DFT results

film of ZrH2(101) on body-centered cubic W(110)
functional: r²SCAN+rVV10
work per unit area to separate the interface into two free surfaces: 3.66 J/m^2
minimum interfacial distance: 1.90 Å
work function of ZrH2 minus that of W: -1.20 eV

film of Ta(100) on MgSiAs2(110)
functional: r²SCAN+rVV10
remark: this method failed a lab check: work of separation
work per unit area to separate the interface into two free surfaces: 3.28 J/m^2